{"formula": "the gas-phase reaction Ti(NMe2)2 → Ti(NMe2) + NMe2", "xc": "a collision-limit estimate on ωB97M(2)//PBE0-D3(BJ)", "remark": "not checked against measurements", "log10 of an upper bound on the high-pressure rate constant in s⁻¹ (200 °C)": -19.6, "log10 of an upper bound on the high-pressure rate constant in s⁻¹ (300 °C)": -12.8, "log10 of an upper bound on the high-pressure rate constant in s⁻¹ (400 °C)": -8.0}
{"formula": "monoclinic (P21/c) ZrO2 with Nd on 6.25% of the cation sites and compensating vacancies on 1.56% of the O sites", "case": "stress-free, one quasi-random Zr30Nd2O63 cell", "xc": "r²SCAN", "remark": "not checked against measurements", "energy relative to the polar Pca21 phase [meV per formula unit]": -28.4}
{"formula": "OH-terminated amorphous SiO2 (4.1 OH nm⁻²)", "case": "reaction O-H* + ZrCl4 → O-ZrCl3* + HCl at a full inhibitor layer of (dimethylamino)trimethylsilane (bound by SiMe3(NMe2) + H* → SiC3H9* + C2H7N; 2.8 per nm²), at a gas pressure of 10 Pa, in a 1.45 nm² simulation cell", "xc": "transition-state theory on optB88-vdW//r2SCAN+rVV10", "remark": "not checked against measurements; one patch of a glass that a learned potential made; the slab has a lower form; with estimated vibrations", "Arrhenius activation energy of the reaction from the adsorbed state (250 °C) [eV]": 1.14, "log10 of the rate constant of the reaction from the adsorbed state in s⁻¹ (250 °C)": 0.1, "log10 of the reverse rate constant in s⁻¹ (250 °C)": 10.7, "log10 of the reaction probability per collision (250 °C)": -10.7}
{"formula": "reaction RhF6(gas) + 3/2 SiH4(gas) ⟶ Rh(solid) + 3/2 SiF4(gas) + 3 H2(gas)", "xc": "ωB97M(2) with measured sublimation enthalpies", "remark": "the same calculation in ωB97M-V missed its lab check", "reaction enthalpy at 298 K [eV]": -17.74}
{"formula": "gas-phase dissociative ionization e⁻ + HfEtCl3 → HfEtCl2⁺ (rearranged) + Cl + 2 e⁻", "xc": "ωB97M-V//ωB97X-D3(BJ)", "remark": "not checked against measurements", "thermochemical threshold energy at 0 K [eV]": 12.16}
{"formula": "N_O in amorphous In-Ga-Zn-O (In:Ga:Zn = 1:4:1)", "case": "O site originally coordinated by Ga (1.82 Å), Zn (1.96 Å) and In (2.08 Å)", "xc": "HSE06 (relaxed in HSE06)", "remark": "a learned potential made the glass; not checked against measurements, and a related check on crystals missed; one site in one model", "reaction energy of filling the O vacancy (negative if favourable) (from ½N2, charge 0 when empty and -1 when filled, Fermi level at the conduction band minimum) [eV]": 0.66, "reaction energy of filling the O vacancy (negative if favourable) (from ½N2, charge +2 when empty and -1 when filled, Fermi level at the conduction band minimum) [eV]": -1.10}
{"formula": "Rh/Si-terminated B20 RhSi(100) with a flat, clean surface", "case": "cut with its top layer 0.89 Å above the next (Rh/Si) layer, primitive surface cell", "xc": "r²SCAN", "relaxation of the top interlayer spacing (negative if it contracts) [%]": -18.7}
{"formula": "gas-phase reaction ZnCl(OEt) → Zn(OEt) + Cl", "xc": "ωB97M-V//PBE0-D3(BJ)", "bond dissociation enthalpy at 298 K [kJ/mol]": 440.1, "Gibbs energy of reaction at 298 K and 1 bar [kJ/mol]": 401, "Gibbs energy of reaction at 500 K and 1 bar [kJ/mol]": 374, "Gibbs energy of reaction at 700 K and 1 bar [kJ/mol]": 346}